DFT results

compound & case & functional & remark & result \\
\hline
bare molybdenum(110) & reaction acetone → C3H5O* + H* (by C-H scission), 1.12 nm² surface unit cell, gas-phase pressure of 10 Pa & transition-state theory on optB88-vdW//r2SCAN+rVV10 & r2SCAN+rVV10 missed its lab check on sticking probabilities; the adsorbed molecule has a nearly broken bond & log10 of the site-normalized net reaction rate in s⁻¹ at 150 °C, with competing channels neglected 4.5; log10 of the site-normalized net reaction rate in s⁻¹ at 250 °C, with competing channels neglected 4.5; log10 of the site-normalized net reaction rate in s⁻¹ at 350 °C, with competing channels neglected 4.4; log10 of the site-normalized net reaction rate in s⁻¹ at 450 °C, with competing channels neglected 4.4 \\
atomic N adsorbed on hydroxylated wurtzite ZnO(10-10), with 3.0 terminal OH, 3.0 bridging OH and 3.0 H2O per nm² & coverage 0.75 per nm² & ωB97M-V//r2SCAN+rVV10 & not checked against measurements; at best metastable, as a reacted form is lower in r2SCAN+rVV10; a bond of the surface opens & ΔE$_{ads}$ (negative means binding) -0.81 eV; adsorption energy relative to ½ N$_2$ 4.20 eV \\
fluorinated monoclinic HfO2(-111), with 18.3 F per nm² & reaction Hf* + PMe3(g) → Hf(PMe3)* at a top Hf atom (originally bonded to already come out onto the surface, 6.3 Å from its site, and has 6 F), in a rebuilt form of the surface, 1.31 nm² cell & HSE06-D3(BJ)//r2SCAN+rVV10 & not checked against measurements; a state may be metastable; the surface has many rebuilt forms, and lower ones may exist; the surface is metastable, as it has a lower form & ligand-uptake reaction energy -1.77 eV \\
TiO$_2$(101) (anatase, clean surface) & Mo atom (bonded to 2 O and 2 Cl, and to O of the surface) of intact adsorbed MoO2Cl2, at a coverage of 0.86/nm² & r2SCAN+rVV10 & partly dissociated, with a bond stretched by over 18% & minimum Mo–O bond length 1.67 angstrom; maximum Mo–O bond length 1.75 angstrom; minimum Mo–Cl bond length 2.26 angstrom; maximum Mo–Cl bond length 2.70 angstrom; length of the Mo-O bond to the substrate 1.91 angstrom; vertical position with respect to the top non-H surface atom prior to adsorption 1.7 angstrom \\
a free-standing (001) film of 4 cation layers cut from polar orthorhombic (Pca21) Hf0.5Zr0.5O2 & polar axis c, Hf and Zr in alternate planes, with 1 × (F⁻ added on the positive face and O replaced by F on the negative face) per 26 Å² cell & one-shot HSE06 on r2SCAN+rVV10 orbitals and geometries & not checked against measurements; the k-mesh can miss a band edge & χ (bulk CBM, P⁺ surface) 1.85 eV; depth of the bulk conduction band minimum below the vacuum level of the negative polar face 2.87 eV \\
gas-phase reaction [CrO2Cl2]2 → 2 CrO2Cl2 & - & ωB97M-V//PBE0-D3(BJ) & not checked against measurements; the dimer is a loose pair & enthalpy of dissociation at 298 K 5.6 kJ mol⁻¹; ΔG$_{rxn}$ at 298 K and 1 bar -38 kJ mol⁻¹; ΔG$_{rxn}$ at 500 K and 1 bar -73 kJ mol⁻¹; ΔG$_{rxn}$ at 700 K and 1 bar -108 kJ mol⁻¹ \\
the reaction SiHN(CH3)2* → SiN(CH3)2* + H* on Si-terminated HfSi(210) (axes b < c < a) & - & r2SCAN+rVV10//rev-vdW-DF2 & the same calculation in rev-vdW-DF2 missed its lab check & E$_a$ from the adsorbed reactant 0.68 eV \\
wurtzite AlN alloyed with Zn and Ti at 12.5% and 12.5% of the cation sites, respectively & single-domain, fully relaxed Al$_{36}$Zn$_6$Ti$_6$N$_{48}$ supercell, one special quasi-random structure & HSE06 & the same calculation in r2SCAN+rVV10 missed its lab check & 33 component of the piezoelectric strain tensor d 8.1 pm/V; 31 component of the piezoelectric strain tensor d -3.1 pm/V; 15 component of the piezoelectric strain tensor d -2.3 pm/V; d33,f (clamped film, along c) 5.68 pm/V \\
germanium dangling bond with two Ge neighbors and one O neighbor, near the interface between Ge(001) and GeO$_2$ & 0.9 Å into the Ge from interface 1, total charge 0, reaction: Ge-H + H2O → Ge-OH + H2 & HSE06 & one path at one site in one model; an end point may not be fully relaxed; more than one step, with one saddle converged; not checked against measurements & energy of the transition state with respect to a lone neutral passivated site and a free H$_2$O molecule 1.48 eV \\
reaction Ni(dmap)2* + H* → Ni(dmap)* + Hdmap* on Ni/Si-terminated NiSi(111) & Hdmap: 1-dimethylamino-2-propanol, dmap: 1-dimethylamino-2-propoxide & r2SCAN+rVV10//rev-vdW-DF2 & the same calculation in rev-vdW-DF2 missed its lab check; the saddle is only one stage's, and another may be higher; DFT didn't follow the whole path & barrier height from the separately adsorbed reactants 1.46 eV \\
amorphous InGaZnO4 of low density (5.53 g/cm³) & O atom (bonded to 2 Ga and 1 Zn; 3.68 Å from the defect) at interstitial H (charge +1; as a hydroxyl; nearest metals Ga at 2.4 Å, Ga at 2.5 Å, In at 2.7 Å, Ga at 2.8 Å and In at 3.5 Å) & r2SCAN & such values missed their lab check; a learned potential made the glass & electric quadrupole coupling constant C_Q of the O-17 nucleus 4.93 MHz; quadrupole asymmetry parameter η 0.87 \\
gaseous W(OMe)2 & name: dimethoxotungsten & CCSD(T)//ωB97X-D3(BJ) & not checked against measurements; the ion is at best metastable & VDE of the anion 0.93 eV \\
gas-phase reaction Sn(NMe2) → Sn + NMe2 & - & a collision-limit estimate on r2SCAN-D4//PBE0-D3(BJ) & not checked against measurements; spin-orbit coupling is treated only roughly & log10(k∞,max/s⁻¹) at 200 °C -8.6; log10(k∞,max/s⁻¹) at 300 °C -4.3; log10(k∞,max/s⁻¹) at 400 °C -1.3 \\
gaseous Ru(CH2CHCHCH2)(PhEt) & PhEt: ethylbenzene & PBE0-D3(BJ) & - & magnitude of the electric dipole moment, μ 2.28 D; HOMO energy -5.34 eV; calculated HOMO-LUMO gap 5.08 eV; zero-point vibrational energy 649.3 kJ mol⁻¹; S° at 298 K 460 J/(mol K) \\
NO adsorbed on bare Ir(111) & coverage 0.98 per nm², intact & rev-vdW-DF2 & the same calculation in r2SCAN+rVV10 missed its lab check & ΔE$_{ads}$ (negative means binding) -2.14 eV \\
aqueous reaction of H$_2$SO$_4$ with B(OH)$_2$-OSi(OH)$_3$ (a model cluster for borosilicate glass) that breaks the B–O bond & 3 additional explicit water molecules, 1 M preassociated etchant, associative pathway & PBE0-D3(BJ)/SMD//B3LYP-D4 & this method missed its lab check & ΔG of the product complex vs. separated reactants (25 °C) 33.4 kJ mol⁻¹ \\
a (001) superlattice of rutile TiO2 and GeO2 & 5 and 1 cation planes in turn, stress-free, space group C2/m & r2SCAN+rVV10 & not checked against measurements & fractional contribution of oxygen to the valence band edge 0.98; fractional contribution of titanium to the conduction band edge 0.89; fractional contribution of oxygen to the conduction band edge 0.06; fractional contribution of germanium to the conduction band edge 0.05 \\
amorphous Al2O3 with 7.2 OH per nm² & Cl atom (bonded to Si; Cl-Si 2.36 Å; one of 2 alike) of intact adsorbed SiMeCl3, coverage 0.90 per nm² & HSE06 ΔSCF on r2SCAN+rVV10 geometries & its lab check passed, but had no case like this; one small patch, and a learned potential made the glass; the surface is metastable, as it has a lower form; at best metastable, as a reacted form is lower; a bond of the surface opens & Cl 2p3/2 core-electron binding energy (CEBE) from the adsorbate-free substrate's vacuum level on a scale anchored to one measured line 203.12 eV \\
amorphous Ga$_2$O$_3$ & O atom (bonded to 3 Ga at 1.82 to 2.01 Å) (the lower in coupling of 2 such), defect-free quenched configuration #4 & r2SCAN with semicore states & such values missed their lab check; a learned potential made the glass & electric quadrupole coupling constant C_Q of the O-17 nucleus 5.69 MHz \\
interfacial Si in the Cu(111)/N-TaN(0001) coincidence interface (N-terminated TaN, WC structure type) & solute coverage 1 atom per 0.66 nm², 4:3 coincidence cell, 30° rotation, TaN strained -0.6% and -0.6% & r2SCAN & this method missed its lab check; an idealized interface, with no sites tried inside the TaN; the fracture surfaces are metastable & Rice-Wang embrittlement energy per solute atom, signed negative for embrittlers and positive for cohesion enhancers, solute ending up on the Cu fracture surface 0.05 eV; solute-induced change in work of separation, with the solute on the Cu side after fracture 0.01 J m-2 \\
the reaction SiBrCH3* → SiCH3* + Br* on Si-terminated Mo3Si(110) & - & rev-vdW-DF2 & not checked against measurements & ΔE of reaction with adsorbates at infinite separation -0.08 eV \\
Si(100)-(2×1), with one H on each dimer atom & etch step (*Ge)2(*SiH)SiH + H2O2(g) → (*Ge)(*SiH)SiH(OH) + *Ge(OH) (H2O2 breaking the Si-Ge back bond; Ge in place of two of the site's Si neighbours), 1.18 nm² cell & transition-state theory on rev-vdW-DF2//r2SCAN+rVV10 & r2SCAN+rVV10 missed its lab check on barriers; a lower path may exist; a structure isn't fully relaxed & log10 of the rate per vacant site in s⁻¹ for barrier crossing from the gas phase, 1 Torr and 25 °C -5.8; log10 of the rate per vacant site in s⁻¹ for barrier crossing from the gas phase, 1 Torr and 250 °C -2.3; log10 of the rate per vacant site in s⁻¹ for barrier crossing from the gas phase, 1 Torr and 600 °C -0.2; log10 of the rate constant (s⁻¹) from the adsorbed state at 25 °C 0.5; log10 of the rate constant (s⁻¹) from the adsorbed state at 250 °C 5.5; log10 of the rate constant (s⁻¹) from the adsorbed state at 600 °C 8.2 \\
amorphous Ga-Zn-O with Ga:Zn = 1:5 & Zn atom (bonded to 4 O; 2.27 Å from the defect) at an O vacancy (charge +2; the missing O was bonded to 4 Zn; nearest metals Zn at 2.1 Å, Zn at 2.3 Å, Zn at 2.3 Å, Zn at 2.4 Å and Zn at 2.9 Å) & r2SCAN & such values missed their lab check; a learned potential made the glass & ⁶⁷Zn quadrupolar coupling constant C_Q -28.2 MHz; quadrupole asymmetry parameter η 0.72 \\
gas-phase reaction GeMe3(SH) → GeMe3 + SH & - & PBE0-D3(BJ) & not checked against measurements & bond dissociation enthalpy (BDE) at 298 K 346.0 kJ mol⁻¹; reaction entropy at 298 K and 1 bar 145 J/(mol K) \\
bare Ru(0001) & MoF6 adsorbed, 1.01 nm² cell, gas at 10 Pa & transition-state theory on r2SCAN+rVV10 & - & log10 θ$_{mol}$,eq (fractional, non-reactive) at 250 °C 0.0 \\
gaseous FCO & name: fluoroformyl radical & ωB97M-V without VV10//ωB97X-D3(BJ) & - & μ$_{tot}$ 0.75 D \\
reaction Zn(Me-amd)(C2H5)* → Zn(Me-amd)* + C2H5* on Cu(111) & Me-amd: N,N'-dimethylacetamidinate & rev-vdW-DF2 & this method missed its lab check; only an estimate, as no saddle converged; a reactant or product has no intact minimum & transition-state energy referenced to the vapor-phase reactant -0.97 eV \\
3-layer WSe$_2$ slab with the stacking sequence AbA BcB AbA & anion positions in capital letters, lowest atomic plane first & rev-vdW-DF2 with spin-orbit coupling & not checked against measurements & layer-resolved CBM weight (layer 2, numbered bottom to top) 40 %; layer-resolved CBM weight (layer 3, numbered bottom to top) 30 % \\
β-Si$_3$N$_4$(0001) (6.0 NH$_2$/nm², 6.0 NH/nm²) & N atom (in Cl3H3MoN2; bonded to H, N and Mo) of the adsorbed product of the step N-MoCl4* + N2H4 → N-MoCl3(NHNH2)* + HCl (earlier: MoCl5 binds at N-H and loses Cl as HCl), at a coverage of 0.67/nm² & r2SCAN+rVV10 & the product may have lower forms & N–H bond length 1.01 angstrom; N–N bond length 1.42 angstrom; N–Mo bond length 1.95 angstrom; vertical position with respect to the top non-H surface atom prior to adsorption 2.4 angstrom \\
diffusion of the Ru vacancy along the Σ5 (310)[001] symmetric tilt grain boundary in CsCl-type RuAl & - & PBEsol & not checked against measurements & migration barrier along [001] 0.92 eV; migration barrier along [1-30] 3.35 eV; lowest-direction migration energy relative to bulk -1.28 eV; migration barrier in the easiest direction minus the bulk's, plus the segregation energy -2.16 eV \\
bimolecular gas-phase abstraction step SiH$_3$ + TiF$_4$ → SiH$_3$F + TiF$_3$ & - & ωB97X-D3(BJ) & - & distance between the Ti and F atoms of the reacting bond in the first reactant 1.74 angstrom; Ti–F Mayer bond order in the first reactant (reacting bond) 0.98; Ti Hirshfeld charge (first reactant) 0.84 e \\
MoOCl$_2$* on Si-terminated Mo$_5$Si$_3$(110) & - & detailed balance with unit sticking on r2SCAN+rVV10//rev-vdW-DF2 & the same calculation in rev-vdW-DF2 missed its lab check on binding energies & common logarithm of the desorption rate coefficient k$_{des}$ in s⁻¹ at 200 °C -23.5; common logarithm of the desorption rate coefficient k$_{des}$ in s⁻¹ at 300 °C -16.0; common logarithm of the desorption rate coefficient k$_{des}$ in s⁻¹ at 400 °C -10.8 \\